DFT results

- intermetallic Y<sub>5</sub>Ir<sub>3</sub> (Cc), neutral vacancy on the iridium sublattice (10-fold site), supercell size: 32 atoms, chemical potential limit: Y-rich: SevenNet-0 (machine-learned potential) formation energy 0.0 eV
- intermetallic Hf<sub>5</sub>Co<sub>4</sub>Pd (P4/mmm): r²SCAN+rVV10 density of states within about 0.4 eV of the Fermi level 0.577 states/eV per atom, spin polarisation near the Fermi level 33.82 %, largest spin moment on one atom 1.489 μB
- Ba3Zr2TaO9 (P-3m1), Cl substituting for O (next to 2 Zr), 1 in 18: DFT-r2SCAN density of states within about 0.4 eV of the Fermi level 0.218 states/eV per atom
- ordered AlP<sub>0.4</sub>Sb<sub>0.6</sub>(11-20) slab (R3m), t<sub>film</sub> = 8.3 Å: DFT (LDA) (remark: doubtful: it includes the strain energy of another functional's geometry) surface energy 0.7 J/m²
- Y3Sc3IrTe2 (P31m), neutral Sc vacancy, 27-atom cell, from the pure elements: DFT-r2SCAN formation energy 1.4 eV
- Ga<sub>3</sub>Al<sub>2</sub>N<sub>3</sub>P<sub>2</sub>(11-20) slab (R3m), t<sub>film</sub> = 5.1 Å: PET-MAD-S 1.6 (machine-learned potential) surface energy 1.0 J/m²
- ordered In<sub>0.5</sub>Ga<sub>0.5</sub>As(110) slab (I-42d), t<sub>film</sub> = 8.3 Å: DFT-PBEsol calculated band gap 1.0 eV [measured: In0.5Ga0.5As (alloy, F-43m): band gap 0.72 eV (polycrystal, 300 K, direct, n = 5e16 to 2.5e18 cm-3, photoconductivity)]
- intermetallic Fe<sub>4</sub>Pt (I4/m), platinum-site zinc, 1-in-5 replacement: DFT-PBEsol substitution energy 0.3 eV